First-principles data

- PdPt2I6 [P-1, triclinic]: r²SCAN+rVV10 energy of formation -0.16 eV/atom